DFT results

| compound | space group | case | functional | result |
|---|---|---|---|---|
| lead bismuth selenide (Pb2Bi2Se5) | P-3m1 | - | LDA | heat of formation -0.43 eV/atom |
| Nb3VC3Si | P3m1 | - | PET-OMAD-S (machine-learned potential) | c44 176.5 GPa; Poisson's ratio (Hill) 0.265; longitudinal sound speed in the polycrystalline material 7.535 km/s; transverse wave speed c_T in a polycrystalline solid 4.258 km/s; Θ_D (elastic) 620.4 K |
| LaPtSb | F-43m | - | r2SCAN | heat of formation -1.31 eV/atom |
| ordered In0.5Ga0.5S | - | nanosheet | PET-OMat-S (machine-learned potential) | mean 2D Young's modulus 58.13 N/m |
| Ge5Si7 | P3m1 | +2% uniaxial strain along [1-100] | Tersoff (force field) | elastic strain energy 3.739 meV atom⁻¹; uniaxial stress σ (positive in tension) 2.850 GPa |
| AlB5N6 | Cm | +1.6% equibiaxial strain in (001) | MACE-MPA-0 (machine-learned potential) | atomic volume 6.8 Å³ per atom |
| magnesium zinc oxide (MgZn2O3) | Cm | - | revPBE | electron effective mass m* 0.23 m0 |
| Ru-Cu-Al compound Ru2CuAl6 | C2/m | at p = 2.5 GPa | PBE | longest center-to-vertex distance in the Ru coordination polyhedron 3.207 Å; volumetric strain -1.712 % |